Calculated properties

We ran a mean-field microkinetic model on RPBE//rev-vdW-DF2 (worse than guessing on published processes) on thermal ALD of TiSi2 on Si/Ti-terminated C54-TiSi2(131) (axes a < b < c) from Ti(CH3CH(CH3)O)4, then Si2Cl6, then H2 (doses: 10 Pa for 2 s then 100 Pa for 10 s then 100 Pa for 10 s, with 5 s purges) (remark: this model missed its lab check; growth from the precursor alone may be false; the model has no sink for the precursor's carbon, so any that stays limits growth; saturation is unsure, as dense layers rebuild the surface; no growth of TiSi2, with solid SiO2 favoured; that may be false, as this functional puts deposition too far uphill) and found that its net areal density of Si atoms added per cycle at 100 °C is 0.00 atoms/nm² and its net areal density of Ti atoms added per cycle at 100 °C is 0.00 atoms/nm².
We ran a mean-field microkinetic model on optB88-vdW//rev-vdW-DF2 (worse than guessing on published processes) on thermal ALD of Ti5Si3 on Si/Ti-terminated Ti5Si3(0001) from Ti(CH3CH(CH3)O)4, then SiH2Cl2 (doses: 10 Pa for 2 s then 100 Pa for 10 s, with 5 s purges) (remark: this model missed its lab check; the model has no sink for the precursor's carbon, so any that stays limits growth; some by-products' volatility is assumed; no growth of Ti5Si3, with solid TiCl3 favoured; that may be false, as this functional puts deposition too far uphill) and found that its net areal density of Si atoms added per cycle at 100 °C is 0.00 atoms/nm² and its net areal density of Ti atoms added per cycle at 100 °C is 0.00 atoms/nm².